* potassium calcium chloride (KCaCl3) (#63): DFT (r2SCAN) mean atomic volume 27.6 Å^3/atom
* MgGaAl (#62): DFT (r2SCAN) modulus of rigidity (G) 30 GPa, modulus of elasticity in tension 77 GPa
* InTeSe (#14): r2SCAN+rVV10 calculated density 5.80 g/cm³, signed distance to the hull of all other phases (positive above) 105 meV per atom, cohesive energy E_c 3.01 eV atom⁻¹
* TlDySe2 (#166): r2SCANh enthalpy of formation -1.66 eV atom⁻¹
* MnGe2Se4(0001) surface (#166): r2SCAN+rVV10 surface energy per unit area 0.17 J m-2
* Sc2MgN(10-11) surface (#194): DFT (r2SCAN) surface energy per unit area 1.26 J m-2
* LiAlSi (#216): DFT (r2SCAN) enthalpy of formation -0.25 eV atom⁻¹
* MgHgSn2As4(100) surface (#82): RPBE (remark: relaxed again to a volume 9% larger than its try's) DFT-RPBE CO adsorption energy -0.26 eV
* Hf6PtAl2 (P-62m): DFT (r2SCAN) elongation of the equilibrium morphology 1, particle flatness (Wulff model) 1.03, surface area fraction of the dominant form on the equilibrium crystal shape 47.9 %, Wulff-shape surface energy Σγ_hkl A_hkl/ΣA_hkl 2.02 J m-2, formation energy of a 5 nm nanoparticle -0.203 eV atom⁻¹, Wadell sphericity of the Wulff polyhedron 0.96
* Hf2NbIn(001) surface (#63): r2SCAN+rVV10 work function φ 4.37 eV
* BiGaSe(001) surface (#62): HSE06, as a correction to r2SCAN+rVV10 HSE06-calculated ionization energy (IE) 5.14 eV, EA (HSE06, most stable surface) 4.17 eV
* MgSnAsP (#24), As-site Si (SiAs): the study of a defect (r2SCAN+rVV10, against HSE06's band edges) defect formation energy E_f (E_F at midgap, most favorable chemical potentials) 2.29 eV
* Y3Pt4Si4 (#71): DFT (r2SCAN) mean atomic volume 18.6 Å^3/atom
* Rh2NbAl (#225): DFT (r2SCAN) mean atomic volume 14.9 Å^3/atom
* Aurivillius-phase SrBi2Ta2O9 (Cmc21): DFT (r2SCAN) ion-clamped dielectric constant (r²SCAN) 5.18; vs lab value: electronic permittivity = 5.3
* Ni5SbTe2 (#139): DFT (PBEsol) bulk elastic modulus 52 GPa
* rhombohedral bismuth telluride (#166): HSE06 with spin-orbit coupling theoretical E_g 0.09 eV; vs lab value: band gap = 0.15 eV (0 K)
* Ca4Bi6O13 (#38), Ru at an interstitial site (Ru_i): the study of a defect (r2SCAN, against HSE06's band edges) defect formation energy E_f (E_F at midgap, most favorable chemical potentials) 2.09 eV, formation energy of interstitial Ru at mid-gap, referenced to elemental Ru 2.09 eV
* Ba7SrTi8O24 (#107), Ti-site Ga (GaTi): the study of a defect (r2SCAN, against HSE06's band edges, with one trapped carrier's self-interaction removed) defect formation energy E_f (E_F at midgap, most favorable chemical potentials) 0.10 eV
* NaAg2SbO4 (#91): DFT (r2SCAN) calculated density 6.50 g/cm³, cohesive energy E_c 3.74 eV atom⁻¹
* Hf2ZrAs(112) surface (#63): DFT (r2SCAN) surface energy per unit area 1.89 J m-2
* Dy2Ni3Si5(010) surface (#72), without spin polarization: DFT (r2SCAN) surface energy per unit area 1.58 J m-2
* CdAs2 (I4122): r2SCAN+rVV10 elongation of the equilibrium morphology 1.149, particle flatness (Wulff model) 1, Wulff-shape surface energy Σγ_hkl A_hkl/ΣA_hkl 0.67 J m-2, formation energy of a 5 nm nanoparticle 0.000 eV atom⁻¹, Wadell sphericity of the Wulff polyhedron 0.95
* Sc6O(2-1-11) surface (#162): DFT (PBEsol) surface energy per unit area 1.29 J m-2